Calculated properties

r2SCAN+rVV10 predicts that a gain peak (mostly the O-H stretch of hydrogen-bonded OH bonded to Si; the lower in wavenumber of 2 such) in the infrared difference spectrum (after less before, reacting groups only, field normal to the surface, 20 cm-1 line width) of the step O-SiMe3* + SiH2(NEt2)2 → O-SiH2(NEt2)* + SiMe3(NEt2) (earlier: SiMe3(NMe2) binds at O-H and loses NMe2 as HNMe2) on Q³ α-cristobalite SiO2(101) surface (4.9 SiOH nm⁻²) (computational cell 1.6 nm² in area) (remark: such values missed their lab check in r2SCAN+rVV10; the product may have lower forms) has a harmonic frequency of 2960 1/cm.